Simulation summary

Crystal, Symmetry, System, Functional, Remark, Result, experimental value
monoclinic C₂H₆O₂Se, C2/c, -, HSE06, -, calculated minimum direct band gap 6.17 eV; calculated band gap including spin-orbit coupling 6.17 eV, -
tetragonal ordered Sr₀.₂₅Ca₀.₇₅O, I4/mmm, -, HSE06, -, E_f -2.91 eV/atom, -
Sr7Mg16PtP16, Cm, -, PBEsol, -, rigidity modulus 35 GPa; E-modulus 87 GPa, -
tetragonal NdNi₂Sn₂, P4/nmm, "(001) slab, no spin", r2SCAN, -, surface formation energy 1.29 J m⁻², -
rhombohedral Mg₃Pt₄Ga, R3, -, r2SCAN, -, bulk modulus 135 GPa, -
monoclinic Co₂Nb₄Se₁₃, C2/m, -, r²SCAN+rVV10, -, exfoliation energy 21.5 meV/Å²; non-dispersion part of the exfoliation energy 4.51 meV/Å², -
trigonal ScPd₂In₂, P3̄m1, (0001) slab, r2SCAN, -, work function Φ 4.05 eV, -
orthorhombic MgHf₂N₃, Pnma, -, HSE06, -, calculated energy band gap 0.00 eV, -
monoclinic Sr₄ZrSn₅O₁₆, Cm, -, r²SCANh, -, calculated minimum direct band gap 3.70 eV; calculated band gap including spin-orbit coupling 3.60 eV; crystal density 5.33 g/cm^3; energy above the convex hull of competing phases 155 meV/atom, -
triclinic GaSe₂, P1̄, -, r2SCAN, -, calculated energy band gap 0.73 eV, -
Mg2V2O7, P-1, -, r2SCAN, -, E_f -2.74 eV/atom, "formation enthalpy -2835.9 kJ/mol, or -2.672 eV/atom (triclinic, 298 K)"
inverse spinel Zn2SnO4, Imma, start: HSE06, G₀W₀@HSE06, -, smallest direct quasiparticle gap from G0W0 on top of HSE06 3.77 eV; Eg^dir − Eg (HSE06+G0W0) 0.04 eV, -
orthorhombic TaNb₂O₇F, Cmmm, -, HSE06, -, calculated energy band gap 3.27 eV, -
MgSiO3, Pbca, -, DD-RSH-CAM, -, calculated energy band gap 9.21 eV, "band gap 8.8 eV (enstatite, 300 K, normal-incidence specular reflectance)"
tetragonal Ba₆Fe₈S₁₅, I4/m, -, r²SCAN+rVV10, -, crystal density 4.39 g/cm^3; energy above the convex hull of competing phases 7 meV/atom; E_coh per atom 4.81 eV/atom, -
triclinic Y₇Zr₈NbN₁₆, P1̄, -, r2SCAN, -, calculated energy band gap 0.00 eV, -
orthorhombic BaGa₂Sb₂, Pnma, Coᵢ center, "the study of a defect (r²SCAN+rVV10, against HSE06's band edges)", -, "formation energy of the defect with the Fermi level at mid-gap, under growth conditions that favour it 1.69 eV; ΔEf of the interstitial (EF at mid-gap, μ of the pure element) 1.56 eV", -
rhombohedral Sb₂AsTe, R3̄m, (112̄6) slab, r²SCAN+rVV10, -, work function Φ 4.43 eV, -
orthorhombic NdPdSn, Pnma, Hᵢ center, r2SCAN, 4f moments left out, binding energy of a single interstitial H atom 0.26 eV; ΔV on adding one H atom 0.8 Å³; change in total magnetization of the cell upon insertion of one H atom 0.00 Bohr magnetons, -
tetragonal LaNi₂As₂, P4/nmm, (112) slab, RPBE, -, O adsorption energy (RPBE) -0.12 eV; CO adsorption energy (RPBE) -1.35 eV; difference in adsorption energy (O minus CO) calculated with the RPBE functional 1.23 eV, -
rhombohedral GaVF₆, R3̄, -, r²SCAN+rVV10, -, crystal density 4.22 g/cm^3; energy above the convex hull of competing phases 5 meV/atom; E_coh per atom 4.78 eV/atom, -
orthorhombic Er₂CoSn₆, Cmmm, -, r²SCAN+rVV10, -, average volume per atom 23.3 Å3/atom, -
rhombohedral MnFe₆Co, R3̄m, Bᵢ center, r2SCAN, -, binding energy of a single interstitial B atom -0.80 eV; ΔV on adding one B atom 6.2 Å³; change in total magnetization of the cell upon insertion of one B atom -1.2 Bohr magnetons, -
cubic AcAlO₃, Pm3̄m, (211) slab, the study of adsorption in HSE06+D4 (starting from r²SCAN's structures), -, HSE06+D4 adsorption energy of fluorine 0.213 eV, -
CrB-type HfAl, -, (011) slab, PBEsol, -, surface formation energy 2.05 J m⁻², -
rhombohedral Nb₃W(PO₄)₆, R3, -, r2SCAN, with most of the surface rearranged, elongation of the Wulff shape 1; Wulff shape flatness 1.236; relative area of the most exposed facet family in the Wulff construction 54 %; area-averaged γ of the equilibrium crystal shape (ECS) 0.81 J m⁻²; 5 nm particle formation energy -2.411 eV/atom; Wulff shape sphericity Ψ 0.91, -
melilite-type Ba₂FeGe₂O₇, -, -, r2SCAN, -, average volume per atom 16.5 Å3/atom, -
rhombohedral CuGe₆₄, R3̄m, Hᵢ center, r2SCAN, -, binding energy of a single interstitial H atom -0.66 eV; ΔV on adding one H atom -3.0 Å³; change in total magnetization of the cell upon insertion of one H atom 0.00 Bohr magnetons, -
tetragonal Si₂BAs, I4̄2d, Sbᵢ center, "r²SCAN, against HSE06's band edges", -, depth of the donor charge transition level from the CBM 0.26 eV; depth of the deepest CTL from the closest band edge 0.26 eV, -
rhombohedral K₃Ag₃As₂, R3̄m, (0001) slab, RPBE, relaxed again to a volume 15% larger than its try's, O adsorption energy (RPBE) 1.07 eV; CO adsorption energy (RPBE) -0.19 eV; difference in adsorption energy (O minus CO) calculated with the RPBE functional 1.25 eV, -
tetragonal LiBiF₄, I4₁/a, (101) slab, r²SCAN+rVV10, -, IP 7.88 eV, -
Fe13Si3, Pm-3m, -, r2SCAN, -, E_f -0.15 eV/atom, -